Calculations on orthorhombic PtTiO4 in Cmmm, no. 65 with r2SCAN meta-GGA yield an incompressibility of 255 GPa.